Simulation summary

With a search for hops corrected in HSE06 (with a learned potential, which alone relaxed some or all structures), we obtain for Mn2Sc2O7 (Fd-3m) (ion: Cu, by: interstitial, directions: 1) a HSE06 migration barrier of interstitial Cu along the lowest-energy path of 1.75 eV.

Calculations on Ta2MoN5 (Cmcm) with r²SCAN+rVV10 yield a formation energy from the elements of -0.92 eV/atom.

Calculations on ZnAlAsS (R3m, rhombohedral) with hybrid DFT (HSE06) yield a cell volume per atom of 21.5 Å³/atom.

Calculations on MgZr$_{8}$Al$_{2}$Pb$_{4}$N$_{4}$ (Pm, monoclinic) with DFT-PBEsol yield a net magnetic moment μ of 0.00 μB/atom.

Calculations on CeTh$_{6}$ZrO$_{16}$ (R-3m, rhombohedral) with r²SCAN, of the electrons alone, at long wavelengths yield a birefringence of 0.022 and a refractive index of 2.221.

With DD-r²SCANH with spin-orbit coupling, we obtain for InCrNbO$_{7}$ (R-3, rhombohedral) a calculated bandgap energy of 4.43 eV.

Calculations on Al3BO6 (Pnma) with DFT (r2SCAN) yield a calculated bandgap energy of 6.50 eV.

With hybrid DFT (HSE06), we obtain for KBa$_{5}$(BO$_{3}$)$_{3}$Te (I4/mcm, tetragonal) a calculated minimum vertical gap between the valence and conduction bands of 2.25 eV and a mass density of 4.91 g/cm³.